Simulation summary

* VRhGe (space group P21/m): DFT (PBE) lattice parameter along the a axis 5.999 Å, b-axis lattice constant 3.980 Å, cell parameter along the c axis 7.383 Å, conventional-cell β 90.00 degrees
* trigonal PtS$_{2}$ (space group P$\bar{3}$m1), +1% biaxial strain in the (0001) plane: PBE+D3(BJ) lattice parameter along the a axis 3.619 Å, cell parameter along the c axis 4.578 Å, crystal density 8.288 g/cm3, nearest-neighbor distance averaged over all atoms 2.404 Å, shortest S–neighbor distance in the first coordination shell 2.404 Å, longest center-to-vertex distance in the S coordination polyhedron 2.404 Å [observed: unstrained PtS2 (Cd(OH)2 type, P-3m1): a = 3.543, c = 5.039 Å (293 K, X-ray powder diffraction); unstrained PtS2 (P-3m1): density 7.83 g/cm³]
* monoclinic ReTcB$_{4}$ (space group C2/m), +1.5% biaxial strain in the (001) plane: DFT (PBEsol) lattice parameter along the a axis 15.93 Å, b-axis lattice constant 2.928 Å, cell parameter along the c axis 4.980 Å, crystal density 9.909 g/cm3, nearest-neighbor distance averaged over all atoms 1.957 Å, shortest Re–neighbor distance in the first coordination shell 2.237 Å
* orthorhombic IrCu$_{2}$Al$_{3}$ (space group Cmmm), +3.6% biaxial strain in the (001) plane: r2SCAN meta-GGA lattice parameter along the a axis 4.350 Å, b-axis lattice constant 13.01 Å, cell parameter along the c axis 2.874 Å, crystal density 8.175 g/cm3, nearest-neighbor distance averaged over all atoms 2.590 Å, shortest Al–neighbor distance in the first coordination shell 2.581 Å